Computed values

Calculations on the etch step (*N)2(*NH)Si(OH) + HF(g) + NH3(g) → (*N)2SiF(OH)···*NH2 + NH3(g) (HF adding across the Si-N back bond (to *NH), with NH3 as the proton's relay) on β-Si3N4(0001) with 6.0 OH and 6.0 NH per nm² (1.50 nm² cell) with r2SCAN+rVV10 (remark: this method missed its lab check on barriers; a higher saddle may lie on the way; a lower path may exist; the saddle covers only a later part of the step; the surface is metastable, as it has a lower form) yield a transition-state energy relative to the separated reactants of 0.02 eV.
With transition-state theory with Eckart tunneling on PBE0-D3(BJ)//ωB97X-D3(BJ), we obtain for the ligand-exchange pathway from SiHCl(CH3)2 + BH3 to SiH2ClCH3 + BH2CH3 in the gas phase (remark: not checked against measurements) a log₁₀[k∞(100 °C)/(cm³ molec⁻¹ s⁻¹)] of -18.9, a log₁₀[k∞(200 °C)/(cm³ molec⁻¹ s⁻¹)] of -17.9, a log₁₀[k∞(300 °C)/(cm³ molec⁻¹ s⁻¹)] of -17.2 and a log₁₀[k∞(400 °C)/(cm³ molec⁻¹ s⁻¹)] of -16.8.
Calculations on an O atom (bonded to 1 In and 3 Zn; 3.27 Å from the defect) at interstitial H (charge -1; as a hydroxyl; nearest metals Zn at 2.4 Å, Zn at 2.7 Å, Zn at 2.7 Å, In at 2.8 Å and In at 2.9 Å) in amorphous In-Zn oxide (In:Zn = 1:3) with LAK on r2SCAN geometries (remark: such values missed their lab check; a learned potential made the glass; it may ionize in a larger cell; metals trap two of the electrons, and in HSE06 such forms are almost never as stable as charge +1; includes a lasting rearrangement of the glass) yield a C_Q (e²qQ/h) of ¹⁷O of 2.16 MHz.
Calculations on migration of the S interstitial in dinickel silicide (Ni2Si) (space group Pnma) (rate-limiting saddle point for migration along [010], 6 Ni + 3 Si around S, Si host atoms displaced from ideal positions) with r²SCAN yield a closest S-Ni contact of 2.01 Å, a closest S-Si contact of 2.06 Å, a d(S–V_Si) with the vacancy at the nearest ideal Si site of 1.25 Å and a site-to-site distance d for the S jump of 1.85 Å.
Calculations on an O atom (bonded to 4 Zn; 2.68 Å from the defect) at interstitial H (charge +1; as a hydroxyl; nearest metals Zn at 2.3 Å, Zn at 2.5 Å, Ga at 2.6 Å, Zn at 2.8 Å and Zn at 2.9 Å) in amorphous ternary oxide containing gallium and zinc in a mole ratio of 1 to 2 with r²SCAN (remark: such values missed their lab check; a learned potential made the glass) yield a C_Q (e²qQ/h) of ¹⁷O of -1.95 MHz and an asymmetry parameter η of the electric field gradient tensor of 0.74.
With RPBE//r2SCAN+rVV10, we obtain for the etch step (*Ge)GeI3 + I(g) → *Ge• + GeI4(g) (I• breaking the last Ge-Ge back bond; once the site has reacted with 2 HI) on (111) surface of germanium with one H atop every top-layer Ge atom (lateral cell area of 1.25 nm²) (remark: not checked against measurements; its electronic state is in doubt; without the halogen atom's spin-orbit coupling) a reaction energy from the separated reactants to the separated products of -2.15 eV.
Calculations on an H atom (of a hydroxyl; nearest O at 1.026 and 1.51 Å; its O has Ga at 1.86 Å (which has 5 O), In at 2.16 Å (5 O)) at interstitial H (charge +1; as a hydroxyl; nearest metals In at 2.3 Å, Ga at 2.4 Å, Ga at 2.7 Å, In at 3.0 Å and In at 3.2 Å) in amorphous ternary oxide containing indium and gallium in a mole ratio of 2 to 1 with r²SCAN (remark: such values missed their lab check, which had only other elements; a learned potential made the glass) yield a C_Q (e²qQ/h) of ²H of 0.143 MHz and an asymmetry parameter η of the electric field gradient tensor of 0.12.
Calculations on a suspended (112)-oriented film, 1.81 nm in thickness, of niobium arsenide (NbAs) (space group I41md) (asymmetric slab of 16 atomic layers, Nb-terminated top surface) with RPBE on rescaled r2SCAN geometries (remark: functionals differ widely on its moments) yield a Fermi-level DOS per atom of 0.555 states/(eV atom).
Calculations on extra In atom at an interstitial site near the amorphous Al2O3/amorphous InGa3Zn2O8 interface (5.7 Å into the amorphous InGa3Zn2O8 from interface 2, bonded to 6 O at charge +3, bonded to 1 In + 3 O at charge +1) with HSE06 (remark: one site in one model; one charge is only metastable; the glass itself may hold the carrier; not converged with the cell's size; this method missed its lab check) yield a +3/+2 trap level above the valence band edge of amorphous InGa3Zn2O8 of 3.60 eV, a conduction band minimum of amorphous InGa3Zn2O8 minus the (+3/+2) charge transition level of -0.74 eV, a +3/+2 trap level above the valence band edge of amorphous Al2O3 of 3.19 eV, a conduction band minimum of amorphous Al2O3 minus the (+3/+2) charge transition level of 2.24 eV, a +3/+1 trap level above the valence band edge of amorphous InGa3Zn2O8 of 3.03 eV and a conduction band minimum of amorphous InGa3Zn2O8 minus the (+3/+1) charge transition level of -0.17 eV.
With r2SCAN ΔSCF on r2SCAN+rVV10 geometries, we obtain for an O atom (bonded to C, and to Ta of the surface; one of 4 alike) of intact adsorbed dicobalt hexacarbonyl tert-butylacetylene on structurally distorted (100)-oriented cubic TaN with a bare surface (adsorption density 0.65 nm⁻²) (remark: its lab check passed, but had no case like this; the thin slab distorts; the surface is metastable, as it has a lower form; a lower magnetic state wasn't used; partly dissociated, with a bond stretched by over 18%; the slab is probably too thin, so it may be 0.4 eV off) an O 1s binding energy (referenced to the Fermi level, calibrated to one measured line) of 532.04 eV.
Calculations on the etch reaction CuCl2(s) + HNMe2(g) → CuCl(NMe2)(g) + HCl(g) of bulk CuCl2 crystal (space group C2/m) with HSE06-D3(BJ)//r2SCAN+rVV10 (remark: only r2SCAN+rVV10 has a lab check's verdict) yield an overall ΔE per removed atom of 2.21 eV.
Calculations on w-ZnS:Cd with Cd at 50% of cation sites (zero external stress, single Zn24Cd24S48 SQS cell, concerted ferroelectric switching via layered hexagonal geometry) with PBEsol (remark: the same calculation in r2SCAN+rVV10 missed its lab check; real films switch at far lower fields) yield an Ec,int from the path's maximum slope, forward direction of 34.6 MV/cm and an Ec,int from the path's maximum slope, backward direction of 34.6 MV/cm.